First-principles data

[r2SCAN on r2SCAN+rVV10 geometries] OH-terminated amorphous Al2O3 (7.2 OH nm⁻²), surface Al atom (bonded to 6 O; 3.6 Å below the adsorbate-free surface's top heavy atom) beside reacted F2 (split into 2 × F (on Al)), surface coverage 0.90 nm⁻² (remark: one small patch, and a learned potential made the glass; the surface is metastable, as it has a lower form; other products may be lower): initial-state Bader charge of Al (no core hole) = 2.51 e, Bader charge of Al with the core hole (hole charge included) = 2.99 e
[r²SCAN] AlN, P_{Al}, charge state -2: avg. Bader charge (2 Al sites, 3.2 Å from defect center) = 2.40 e, avg. Bader charge (3 N sites, 3.2 Å from defect center) = -2.40 e, avg. Bader charge (3 Al sites, 3.6 Å from defect center) = 2.40 e, Al Bader charge (one atom, 4.6 Å from the defect center) = 2.42 e, avg. Bader charge (2 N sites, 4.7 Å from defect center) = -2.40 e, N Bader charge (one atom, 5.0 Å from the defect center) = -2.40 e